DFT results

HSE06 on r2SCAN geometries predicts that a Zn atom (bonded to 4 O at 1.95 to 2.00 Å) in a-InGaZnO₄ (cooling rate 3 K/ps) (defect-free, quenched sample 4) (remark: such values missed their lab check; a learned potential made the glass) has a C_Q(⁶⁷Zn) of 10.5 MHz.